When the band of the Hf-H stretch of HfH bonded to five C, N and O (one mode per cell) at the reacting site after the step O-Hf(C5H5)(NMe2)2* → O-HfH(C5H5)(NMe2)* + MeN=CH2 (earlier: HfCp(NMe2)3 binds at O-H and loses NMe2 as HNMe2) on α-cristobalite SiO2(101) slab bearing 4.9 single silanols (≡Si-OH) per square nanometer of surface (cell covering 1.6 square nanometres) is calculated with rev-vdW-DF2 (remark: the product may have lower forms), the avg. bond length (stretching bonds) is 1.905 Å.
When the reaction Rh(MeCp)(chd)* + O* → Rh(cyclo[C(CH2)CHCHCHCH])(chd)* + OH* on Rh(211) (chd: 1,3-cyclohexadiene) is calculated with r²SCAN+rVV10//rev-vdW-DF2 (remark: the same calculation in rev-vdW-DF2 missed its lab check; the slab's lower magnetic state isn't used), the ETS − EIS, with the reactants adsorbed separately as the initial state is 0.91 eV.
When aniline adsorbed on hydroxylated m-ZrO2(-111) with 4.5 × 10¹⁴ bridging OH/cm² (cell footprint 1.33 nm²) is calculated with transition-state theory on rev-vdW-DF2//r²SCAN+rVV10 (remark: not checked against measurements; includes a rearrangement of the surface), the Arrhenius E_des for intact molecular desorption at 250 °C is 1.35 eV, the log10 of the rate constant for non-dissociative desorption in s⁻¹ at 150 °C is 1.6, the log10 of the rate constant for non-dissociative desorption in s⁻¹ at 250 °C is 4.7, the log10 of the rate constant for non-dissociative desorption in s⁻¹ at 350 °C is 6.8 and the log10 of the rate constant for non-dissociative desorption in s⁻¹ at 450 °C is 8.3.
When the reaction Ga(OH)* + F* + H2O(g) → Ga(OH)2* + HF(g) at a top Ga atom (originally bonded to 3 F and 2 O) on β-Ga2O3(010) slab with a fluorinated surface holding 11.6 F per nm² (simulation cell with a 1.37 nm² cross-section parallel to the surface) is calculated with HSE06-D3(BJ)//r²SCAN+rVV10 (remark: not checked against measurements; the surface is metastable, as it has a lower form), the ΔE_rxn for the ligand-uptake step is -0.09 eV.